With DFT-HSE06, we obtain for ZrCu2Ga2 intermetallic [No. 139] a K0 of 123 GPa.
With MACE-MPA-0 (machine-learned potential), we obtain for PbGaAlSe4 [P4/nbm] a K0 of 35 GPa.